First-principles data

amorphous InGaZnO4 quenched at 270 K/ps, Zn atom (bonded to 3 O; to 4 O without the defect; 1.91 Å from the defect) at an O vacancy holding one H (charge +1; as H on metal; the missing O was bonded to 1 In and 3 Zn; nearest metals Zn at 1.9 Å, Zn at 2.3 Å, In at 2.6 Å, Zn at 2.9 Å and Ga at 3.2 Å) | HSE06 on r2SCAN geometries (remark: such values missed their lab check; a learned potential made the glass; includes a lasting rearrangement of the glass) | quadrupole coupling C_Q of ⁶⁷Zn 50.8 MHz